Si-O hydrolysis aided by H$_{2}$PO$_{4}$⁻ (aqueous, SiO$_{2}$ modeled as the cluster SiF$_{3}$-OSiH$_{3}$) (microsolvated by 3 extra waters, 1 mol/L etchant, associative route) was studied in ωB97M-V/SMD//B3LYP-D4 (remark: this method missed its lab check), where its Gibbs free energy barrier at 25 °C (largest rise from the reactants or any preceding minimum, including off-path minima) equals 50.7 kJ mol⁻¹, its base-10 logarithm of the per-bond Eyring rate in s⁻¹ at 25 °C and an etchant concentration of 1 mol L⁻¹ equals 3.9 and its log10 of the dilute-limit bimolecular TST rate constant per bond in M⁻¹ s⁻¹ at 25 °C equals 7.1.
Within ωB97M-V/C-PCM//B3LYP-D4, the aqueous oxidation of the Ge-Si bond of Ge(SiH3)(OH)2-SiH3 (a cluster model of SiGe) by peracetic acid with HF (3 further explicit waters, etchant at 1 mol/L, its parts already together, an alternative to the lowest path found, multistep oxidation) (remark: this method missed its lab check; ωB97M-V's barriers for Ge and SiGe are far above those from measured etch rates) is found to have a Gibbs energy of activation at 25 °C taken as the largest increase from the reactants or any preceding minimum of 83.6 kJ mol⁻¹.
HF-mediated Sc–O bond scission in the Sc$_{2}$O$_{3}$ model cluster Sc(OH)$_{2}$(H$_{2}$O)-OSc(OH)$_{2}$(H$_{2}$O) in water (1 M etchant, 3 extra explicit solvent waters, competing path to the lowest found, bond from metal to incoming group forms first) was studied in ωB97M-V/C-PCM//B3LYP-D4 (remark: this method missed its lab check; the metal has fewer neighbors than in many solids, so may react far more easily than its film; the metal may hold too few waters; ωB97M-V's barriers on metals are below measured ones; forms with a further bridge, which can be much lower, were left out), where its Gibbs energy of activation at 25 °C taken as the largest increase from the reactants or any preceding minimum equals 60.2 kJ mol⁻¹.
Within DLPNO-CCSD(T)/CBS//B3LYP-D4 plus ωB97M-V/SMD solvation, the wet-etch reaction in which aqueous F⁻ breaks the Si-Si bond of silicon modeled as a Si(OH)$_{2}$F-SiH$_{3}$ cluster (microsolvated by 3 extra waters, 1 mol/L etchant, associative route) (remark: this method missed its lab check) is found to have a Gibbs energy of activation at 25 °C taken as the largest increase from the reactants or any preceding minimum of 55.1 kJ mol⁻¹ and a base-10 logarithm of the per-bond Eyring rate in s⁻¹ at 25 °C and an etchant concentration of 1 mol L⁻¹ of 3.1.
the aqueous oxidation of the Si-Si bond of Si(OH)3-SiH3 (a cluster model of silicon) by H2O2 (no further explicit waters, etchant at 1 mol/L, multistep oxidation) was studied in ωB97M-V/C-PCM//B3LYP-D4 (remark: this method missed its lab check), where its Gibbs energy of activation at 25 °C taken as the largest increase from the reactants or any preceding minimum equals 125.4 kJ mol⁻¹ and its base-10 logarithm of the per-bond Eyring rate in s⁻¹ at 25 °C and an etchant concentration of 1 mol L⁻¹ equals -9.2.
the Si–N bond-breaking reaction between OH⁻ and a cluster mimicking silicon nitride (Si(NH$_{2}$)$_{3}$-NHSi(NH$_{2}$)$_{3}$) under aqueous conditions (microsolvated by 3 extra waters, 1 mol/L etchant, associative route) was studied in r2SCAN-D4/SMD//B3LYP-D4 (remark: this method missed its lab check; ωB97M-V's Si-N barriers are far below those from measured etch rates), where its Gibbs energy of activation at 25 °C taken as the largest increase from the reactants or any preceding minimum equals 66.9 kJ mol⁻¹ and its base-10 logarithm of the per-bond Eyring rate in s⁻¹ at 25 °C and an etchant concentration of 1 mol L⁻¹ equals 1.1.
Within PBE0-D3(BJ)/SMD//B3LYP-D4, the breaking of the silicon-silicon bond in Si(OH)F$_{2}$-SiH$_{3}$ (a molecular model of silicon) by HF under aqueous conditions (microsolvated by 3 extra waters, 1 mol/L etchant, associative route) (remark: this method missed its lab check) is found to have a Gibbs energy of activation at 25 °C taken as the largest increase from the reactants or any preceding minimum of 97.8 kJ mol⁻¹ and a base-10 logarithm of the per-bond Eyring rate in s⁻¹ at 25 °C and an etchant concentration of 1 mol L⁻¹ of -4.3.
Within ωB97M-V/SMD//B3LYP-D4, the aqueous cleavage of the Si-F bond of Si(OSiH3)(OH)2-F (a cluster model of fluorinated SiO2) by acid hydrolysis with H3O⁺ (1 M etchant, 3 more waters treated explicitly, associative channel, distinct from the lowest-lying path found) (remark: this method missed its lab check; probably too high, as the hydronium must stay beside the bond) is found to have a Gibbs energy of activation at 25 °C taken as the largest increase from the reactants or any preceding minimum of 103.5 kJ mol⁻¹.
the reaction in which HF$_{2}$⁻, accompanied by NH$_{4}$⁺, splits the Si–N bond of the silicon nitride model fragment Si(OH)$_{3}$-NH$_{2}$ in an aqueous medium (3 more waters included explicitly, 1 mol dm⁻³ etchant with its components already associated, proceeds associatively) was studied in r2SCAN-D4/SMD//B3LYP-D4 (remark: this method missed its lab check; ωB97M-V's Si-N barriers are far below those from measured etch rates), where its Gibbs energy of activation at 25 °C taken as the largest increase from the reactants or any preceding minimum equals 20.1 kJ mol⁻¹ and its log₁₀(k$_{TST}$/s⁻¹) per bond (25 °C, [preassociated etchant] = 1 M) equals 9.3.
Within PBE0-D3(BJ)/SMD//B3LYP-D4, the rupture of the Zr–N bond of Zr(OH)$_{3}$-NHZr(OH)$_{3}$ (a molecular model of the oxidised surface of zirconium nitride) by the OH⁻ anion in water (1 M etchant, +3 explicit H2O, hydrolytic cleavage) (remark: this method missed its lab check; rough, as its top isn't a saddle; the metal has fewer neighbors than in many solids, so may react far more easily than its film; the metal may hold too few waters; ωB97M-V's barriers on metals are below measured ones; forms with a further bridge, which can be much lower, were left out) is found to have a Gibbs energy of activation at 25 °C taken as the largest increase from the reactants or any preceding minimum of 39.6 kJ mol⁻¹ and a base-10 logarithm of the per-bond Eyring rate in s⁻¹ at 25 °C and an etchant concentration of 1 mol L⁻¹ of 5.9.
the attack of OH⁻ on Si(OH)$_{3}$-CH$_{2}$SiH$_{3}$ (a cluster representing SiC or SiCO) with Si–C cleavage in water (1 further explicit water, etchant at 1 mol/L, associative path) was studied in r2SCAN-D4/SMD//B3LYP-D4 (remark: this method missed its lab check; with so few waters the separated reactants lie too high, so the etchant seems too reactive), where its Gibbs energy of activation at 25 °C taken as the largest increase from the reactants or any preceding minimum equals 90.5 kJ mol⁻¹ and its base-10 logarithm of the per-bond Eyring rate in s⁻¹ at 25 °C and an etchant concentration of 1 mol L⁻¹ equals -3.1.
the attack of aqueous F⁻ that breaks the Ge–Ge bond of the SiGe cluster model Ge(GeH$_{3}$)(SiH$_{3}$)(OH)-GeH$_{3}$ (explicit solvation by 3 extra waters, 1 molar etchant, direct channel, not via an adduct) was studied in ωB97M-V/SMD//B3LYP-D4 (remark: this method missed its lab check; ωB97M-V's barriers for Ge and SiGe are far above those from measured etch rates), where its Gibbs energy of activation at 25 °C taken as the largest increase from the reactants or any preceding minimum equals 132.2 kJ mol⁻¹, its base-10 logarithm of the per-bond Eyring rate in s⁻¹ at 25 °C and an etchant concentration of 1 mol L⁻¹ equals -10.4 and its log10 of the dilute-limit bimolecular TST rate constant per bond in M⁻¹ s⁻¹ at 25 °C equals -10.4.